Task: estimate the r²SCAN result for Cu₅Ni₁₁Ba₄Cs₄SiAs₁₅ in P1, No. 1.
Answer: shear modulus 24 GPa and Young modulus 62 GPa

Task: estimate the r²SCAN result for In₃NiCu₄Te₈ in P4̄, No. 81.
Answer: shear modulus 19 GPa and Young modulus 52 GPa

Q: What does r²SCAN give for BeOs₃Y₂Si₄ in P4̄m2, No. 115?
A: The shear modulus is 75 GPa and the Young modulus is 194 GPa.

Task: estimate the r²SCAN result for Ga₁₅CrV₄₇BC₁₆ in Pm, No. 6.
Answer: shear modulus 98 GPa and Young modulus 251 GPa

Q: What does r2SCAN+rVV10 give for AgK₂P in Cmcm, No. 63?
A: The shear modulus is 14 GPa and the Young modulus is 36 GPa.

Task: estimate the r²SCAN result for AgNi₄Zr in F4̄3m, No. 216.
Answer: shear modulus 91 GPa and Young modulus 235 GPa

Q: What does GGA-PBEsol give for ZnPd₅I in P4/mmm, No. 123?
A: The shear modulus is 35 GPa and the Young modulus is 97 GPa.

Task: estimate the r²SCAN result for BaSrCa5Bi2SiO6 in Cm.
Answer: shear modulus 35 GPa and Young modulus 86 GPa

Q: What does r²SCAN give for Li₂PbO₃ (lithium metaplumbate) in C2/c, No. 15?
A: The shear modulus is 53 GPa and the Young modulus is 132 GPa.

Q: What does r²SCAN give for Ti₂Lu₂N₃ in R3̄m, No. 166?
A: The shear modulus is 122 GPa and the Young modulus is 301 GPa.

Task: estimate the r2SCAN+U result for Ni₂MgO₃ in R3m, No. 160.
Answer: shear modulus 108 GPa and Young modulus 273 GPa

Task: estimate the r²SCAN result for Ti₁₀O₁₉ in P1̄, No. 2.
Answer: shear modulus 99 GPa and Young modulus 257 GPa

Q: What does r²SCAN give for MgS (magnesium sulfide) in P4, No. 75?
A: The shear modulus is 52 GPa and the Young modulus is 126 GPa.

Task: estimate the r²SCAN result for Al₂Ca₃Ge₃O₁₂ in Ia3̄d, No. 230.
Answer: shear modulus 94 GPa and Young modulus 234 GPa

Q: What does r²SCAN give for Sc₂BeCO₂ in P6₃mc, No. 186?
A: The shear modulus is 98 GPa and the Young modulus is 246 GPa.

Task: estimate the r²SCAN result for Cu₂AcSi₂ in I4/mmm, No. 139.
Answer: shear modulus 67 GPa and Young modulus 166 GPa

Task: estimate the r²SCAN result for CuYBaSe₃ in Pnma, No. 62.
Answer: shear modulus 22 GPa and Young modulus 56 GPa

Q: What does r2SCAN+rVV10 give for ThLa₂Sr₂BaTe₆ in P4̄m2, No. 115?
A: The shear modulus is 25 GPa and the Young modulus is 65 GPa.

Q: What does r²SCAN give for V₈Y₇O₂₄ in Cm, No. 8?
A: The shear modulus is 90 GPa and the Young modulus is 234 GPa.

Q: What does r²SCAN give for AuPt₄La in F4̄3m, No. 216?
A: The shear modulus is 66 GPa and the Young modulus is 175 GPa.

Task: estimate the r²SCAN result for CdNi₃B₂ in C2/m, No. 12.
Answer: shear modulus 71 GPa and Young modulus 188 GPa

Task: estimate the r²SCAN result for Ho₂Si₂O₇ in P2₁/c, No. 14.
Answer: shear modulus 61 GPa and Young modulus 157 GPa

Task: estimate the r²SCAN result for AlScMgSe₄ in P4₁22, No. 91.
Answer: shear modulus 33 GPa and Young modulus 86 GPa

Q: What does r²SCAN give for Hf₂ScN₂S₂ in R3̄m, No. 166?
A: The shear modulus is 66 GPa and the Young modulus is 171 GPa.